Computed values

the reactant complex of the gas-phase reaction MoO2(acac)2 + SiH3NHSiH3 → MoO2(N(SiH3)2)(acac) + Hacac (singlet; second reactant: a molecular model of an imide bridge; surface modeled: silicon nitride; Hacac: acetylacetone (enol), acac: acetylacetonate) was studied in PBE0-D3(BJ)//ωB97X-D3(BJ) (remark: not checked against measurements), where its H$_{rel}$ (298 K, separated reactants as zero) equals -39.9 kJ/mol. A Zn atom (bonded to 4 O at 1.93 to 2.04 Å) in amorphous oxide of Ga and Zn in the atomic ratio 1:2 (quenched sample no. 5, free of defects) was studied in HSE06 on r2SCAN geometries (remark: such values missed their lab check; a learned potential made the glass; the sign means little, as η is near 1), where its ⁶⁷Zn NQCC (C_Q) equals 14.5 MHz. Ga on Mo's site in Mo3Si (Pm-3n) was studied in r2SCAN, where its Bader charge on Ga equals 0.20 e, its local magnetic moment on Ga equals 0 Bohr magnetons, its defect relaxation volume equals 0.7 Å^3, its shortest Ga-Mo interatomic distance equals 2.45 Å and its shortest Ga-Si interatomic distance equals 2.73 Å. Co(CO)$_3$(NO)* → Co(CO)$_2$(NO)* + CO* on the Co/Si-terminated CoSi(100) surface with 20.5 preadsorbed Co atoms/nm² (supercell area of 1.17 nm²) was studied in harmonic transition-state theory on rev-vdW-DF2 (remark: this method missed its lab check on clean surfaces' barriers; an adsorbed state may be short-lived; it may split as it lands; may be too fast, as any rise to the separated fragments isn't counted), where its lg(k$_{fwd}$/s⁻¹) at 200 °C equals 12.4, its lg(k$_{fwd}$/s⁻¹) at 300 °C equals 12.5 and its lg(k$_{fwd}$/s⁻¹) at 400 °C equals 12.6. Within HSE06 ΔSCF on r2SCAN+rVV10 geometries, an O atom (in O2Ru; bonded to Ru) of reacted RuO4 (split into O2Ru (on Si) and 2 × O (on Si)) on F-covered Si(100)-p(2×1) with all dimers doubly occupied (one F per dimer Si) (θ = 0.85 nm⁻²) (remark: not checked against measurements; other products may be lower; less sure, as electrons probably drifted into a level that the hole pulls down) is found to have an E$_B$(O 1s) − E$_B$(O 1s, O bonded to Ru in RuO$_4$ gas) of -2.74 eV. the vacancy left by removing one Si atom from the Si-terminated (101) surface of ThSi$_2$-type LaSi$_2$ (as-cleaved surface cell kept, top atoms shifted to the lowest minimum found) was studied in RPBE + transition-state theory with r2SCAN vibrations (remark: the same calculation in r2SCAN missed its lab check on pure metals' adatoms; this form of the face wouldn't be stable in equilibrium), where its log10 of the defect diffusivity along [010] in cm²/s at 300 °C equals -8.2. Within harmonic transition-state theory on RPBE//rev-vdW-DF2, the reaction Al(CH3CH(CH2)CH3)2(dmap)* → Al(CH3CH(CH2)CH3)2* + dmap* on Al/Cu-terminated θ-CuAl2(101) (dmap: 1-dimethylamino-2-propoxide) (remark: the surface itself rearranges; DFT didn't follow the whole path) is found to have a lg(k$_{fwd}$/s⁻¹) at 200 °C of 1.9, a lg(k$_{fwd}$/s⁻¹) at 300 °C of 3.9, a lg(k$_{fwd}$/s⁻¹) at 400 °C of 5.3, a log₁₀(k_−1/s⁻¹), reverse step, per site with θ = 1 for each reacting adsorbate, T = 300 °C of 3.7 and a log10 of the reaction probability per incident gas molecule at 300 °C of -16.4. Within ωB97M-V/C-PCM//B3LYP-D4, the aqueous cleavage of the Hf-O bond of HfF3-OSi(OH)3 (a cluster model of a silicate of Hf) by HF2⁻ (3 further explicit waters, etchant at 1 mol/L, a path on which the metal first binds the new group) (remark: this method missed its lab check; includes the metal's uptake of water; the metal may hold too few waters; forms with a further bridge, which can be much lower, were left out) is found to have a relative Gibbs energy of TS2 (Hf-F formation and H transfer, 25 °C, separated reactants = 0) of -124.3 kJ/mol, a relative free energy of the bond-intact second intermediate bearing a new non-aqua ligand on the metal (25 °C, sum of isolated reactants set to zero) of -168.4 kJ/mol and an IM3 free energy (ΔG) measured from the separate reactants at 25 °C with a new group other than water attached to the metal before bond cleavage of -179.8 kJ/mol. a single Mn adatom at a B step (with a triangular microfacet) of Au(111) was studied in transition-state theory on PBEsol with r2SCAN+rVV10's prefactor (remark: the same calculation in r2SCAN+rVV10 missed its lab check on barriers; the adatom is metastable, as it's lower once it enters or rearranges the surface; only a scale, as the barrier is under 3 kT), where its Γ$_{hop}$ per path on the terrace at 100 °C equals 1.8e+11 s⁻¹, its Γ$_{hop}$ per path on the terrace at 250 °C equals 3.7e+11 s⁻¹ and its Γ$_{hop}$ per path on the terrace at 400 °C equals 5.6e+11 s⁻¹. Within rev-vdW-DF2, additional Si adatom on Mo(110) already carrying 11.4 Si atoms/nm² (supercell area of 1.75 nm²) (remark: this method missed its lab check on clean surfaces; the clean surface's cell may differ in width) is found to have a shift in adsorption energy vs. the clean surface (positive if weaker) of 0.34 eV. an isolated Mo adatom at a close-packed step edge of Ag(100) was studied in r2SCAN+rVV10 (remark: this method missed its lab check on metal adatoms; the adatom is metastable, as it's lower once it enters or rearranges the surface), where its energy change on adsorbing a free atom at the step's foot (negative if bound) equals -2.569 eV. Within r2SCAN, hexagonal SiC (P6$_3$mc) (wurtzite phase, under pure shear stress on the (10$\bar{1}$0) plane in the [$\bar{1}$2$\bar{1}$0] direction) is found to have a true stress in shear at 1.4% strain of 3.00 GPa, a true stress in shear at 3.5% strain of 7.47 GPa, a true stress in shear at 7% strain of 14.7 GPa, a true stress in shear at 10.5% strain of 21.4 GPa, a true stress in shear at 14% strain of 27.3 GPa and a true stress in shear at 17.5% strain of 32.4 GPa.